Task: estimate the HSE06 result for Sn2Pb4SiO8 (space group I-4m2) (remark: doubtful: it includes the strain energy of another functional's geometry).
Answer: mixing energy relative to Sn6SiO8 and Pb6SiO8 in the F-43m structure -12.58 meV per atom